Computed values

We ran HSE06 on Hf$_{4}$Ti$_{4}$NiPd$_{3}$ in Pm (remark: doubtful: it includes the strain energy of another functional's geometry) and found that its heat of formation is -0.4 eV/atom.
When InAl5 in P4/mmm is calculated with PBEsol (remark: doubtful), the N(E) within ~0.4 eV of E$_{F}$ is 0.395 states/eV per atom.
When LaCeIr$_{2}$Ga$_{6}$ in Amm2 is calculated with PET-OMat-S (machine-learned potential), the heat of formation is -0.6 eV/atom.
When a (100) film of Na3H2I (about 9 Å thick (on the ordered crystal's own axes)) is calculated with HISS, the conduction band minimum below the vacuum level is 1.0 eV.
We ran HISS on Ac$_{2}$S$_{2}$Te in P$\bar{3}$m1 and found that its calculated lowest direct bandgap is 3.658 eV.
When a (100) film of InGa3 (about 8 Å thick ({110} on the underlying tetragonal axes), with Pd for the outermost Ga) is calculated with AM05, the N(E) within ~0.2 eV of E$_{F}$ is 0.407 states/eV per atom.
When Cu$_{2}$Al in Cmcm is calculated with PBEsol, the N(E) within ~0.2 eV of E$_{F}$ is 0.287 states/eV per atom.
We ran HSE06 on a (110)-oriented slab of MgAg$_{2}$Cu (approximately 11 Å thick) and found that its vacuum work function is 4.2 eV.
When a BaAu$_{3}$Si(11$\bar{2}$0) slab in R3m (film thickness 16.9 Å) is calculated with PBEsol (remark: doubtful: the cells may differ in a second way, such as a distortion that only some of them made, so their differences needn't come from the stated change), the N(E) within ~0.2 eV of E$_{F}$ is 0.377 states/eV per atom.
When the (110) surface of RuIr in I41/amd (8.1 Å film) is calculated with MS-PBEl, the N(E) within ~0.2 eV of E$_{F}$ is 1.190 states/eV per atom.
When FeCo2Pt in P4mm is calculated with HSE06 (remark: doubtful: it includes the strain energy of another functional's geometry), the heat of formation is -0.2 eV/atom.
We ran HISS on CsI$_{2}$F in P4/mmm and found that its calculated bandgap energy is 2.8 eV.